We ran VASP (r2SCAN) on GaP:Mg (N_Mg = 1×10¹⁵ cm⁻³, ε = +0.39%) and found that its BE is 46.7 meV and its root-mean-square radius is 2.43 nm.
We ran HSE06 on monoclinic AgPo2Br (space group P21/c) and found that its calculated lowest direct bandgap is 1.27 eV.